## Ag2S (space group Cmcm), (010) surface, 3.5 Å film
HSE06@PBE results
electron affinity χ: 3.34 eV
measured: Ag2S (P21/c): electron affinity = 3.66 eV

## (110)-oriented zinc-blende SnC surface, 9.0 Å thick hydrogen-passivated film
PBE results
electron affinity χ: 2.82 eV

## Hf2ZrTiS8 (space group P2/m), sheet, 1 layer
r2SCAN+rVV10 results
electron affinity χ: 5.62 eV

## monoclinic BiSbTe₃ (space group P2/m, no. 10), freestanding sheet, 2-layer-thick film
HSE06@PBE results
electron affinity χ: 4.15 eV

## (112̄0)-oriented CuPt-ordered InP₀.₅As₀.₅ surface (space group R3m, no. 160), 10.6 Å thick film
r²SCAN results
electron affinity χ: 4.04 eV

## (010)-oriented monoclinic Li₂AgBr₃ surface (space group C2/m, no. 12), 12.0 Å thick film
PBE+D3 results
electron affinity χ: 3.48 eV

## beta-cristobalite SiO2 (space group I-42d), (110) surface, 5.3 Å film
r²SCAN results
electron affinity χ: 2.89 eV
measured: SiO2 (amorphous): electron affinity = 0.9 eV (300 K, approximate)

## (0001)-oriented rhombohedral GeSb₂Te₄ surface (space group R3̄m, no. 166), 12.9 Å thick film
PBEsol results
electron affinity χ: 4.03 eV

## (112̄0)-oriented rhombohedral InGaAsBi surface (space group R3m, no. 160), 6.6 Å thick film
r²SCAN results
electron affinity χ: 4.28 eV

## (010)-oriented monoclinic MgCu₂TiO₄ surface (space group C2/m, no. 12), 7.6 Å thick film
PBE results
electron affinity χ: 4.10 eV

## (100)-oriented orthorhombic TiSiO₄ surface (space group Cmmm, no. 65), 9.4 Å thick film
HSE06 results
electron affinity χ: 6.49 eV

## RbF (space group Fm-3m), (001) surface, 13.7 Å film
LAK results
electron affinity χ: 0.35 eV

## WMoSeTe3 (space group C2/m), sheet, 1 layer
HSE06@PBE results
remark: doubtful
electron affinity χ: 3.37 eV

## PtSeTe (space group P3m1), (11-20) surface, 3.9 Å film
PBEsol results
electron affinity χ: 4.13 eV

## CdBiS2Cl (space group Pnma), (001) surface, 6.3 Å film
PBEsol results
electron affinity χ: 4.39 eV

## (001)-oriented columbite TiO₂ surface, 7.3 Å thick film
LDA results
electron affinity χ: 4.87 eV
measured: TiO2 (phase not stated): electron affinity = 4.1 eV (from conduction band minimum versus vacuum)

## anatase HfO2 (space group I41/amd), (001) surface, 13.1 Å film
RPBE results
electron affinity χ: 2.07 eV
measured: HfO2 (phase not stated): electron affinity = 2.5 eV

## (0001)-oriented corundum-type In₂O₃ surface, 9.8 Å thick film
r²SCAN results
electron affinity χ: 4.62 eV
measured: In2O3 (Ia-3): electron affinity = 4.45 eV

## zinc-blende CdS (space group F-43m), (110) surface, 8.4 Å film
HSE06@PBE results
electron affinity χ: 4.19 eV
measured: CdS (wurtzite, P63mc): electron affinity = 4.73 eV

## ZnS (space group P42/mnm), (001) surface, 15.2 Å film
PBEsol results
electron affinity χ: 3.67 eV
measured: ZnS (cubic, F-43m): electron affinity = 3.9 eV (298 K)

## rutile MgF2 (space group P42/mnm), (110) surface, 13.1 Å film
r²SCAN results
electron affinity χ: 2.54 eV

## (112̄0)-oriented hexagonal GaSe surface (space group P6₃/mmc, no. 194), 7.7 Å thick film
PBE results
electron affinity χ: 4.29 eV
measured: GaSe (phase not stated): electron affinity = 3.35 eV

## (100)-oriented monoclinic RbAuI₃ surface (space group C2/m, no. 12), 17.6 Å thick film
r²SCAN results
electron affinity χ: 4.55 eV

## A-type Y2O3 (space group P-3m1), (0001) surface, 11.8 Å film
WC results
electron affinity χ: 2.17 eV
measured: Y2O3 (Ia-3): electron affinity = 1.84 eV

## ordered AlTe₀.₅Se₀.₅, freestanding sheet
HSE03 results
remark: doubtful
electron affinity χ: 3.54 eV

## (112̄0)-oriented hexagonal Ca₄Sb₂Se surface (space group P6̄m2, no. 187), 5.0 Å thick film
PBE results
electron affinity χ: 1.53 eV

## ordered As₂S₁.₅Se₁.₅, freestanding sheet
PBE results
remark: doubtful
electron affinity χ: 4.35 eV

## NaSb (space group P21/c), (001) surface, 5.6 Å film
PBEsol results
electron affinity χ: 2.20 eV

## Al2PAs (space group R3m), (11-20) surface, 7.9 Å film
revPBE+D3(BJ) results
electron affinity χ: 4.10 eV

## (100)-oriented monoclinic ZnSiO₃ surface (space group C2/m, no. 12), 17.8 Å thick film
HSE06@PBE results
electron affinity χ: 4.64 eV

## (110)-oriented orthorhombic HInO₂ surface (space group Pmn2₁, no. 31), 13.6 Å thick film
LDA results
electron affinity χ: 5.66 eV

## (101)-oriented tetragonal CdIn₂Se₄ surface (space group I4̄2m, no. 121), 15.9 Å thick film
PBEsol results
electron affinity χ: 5.01 eV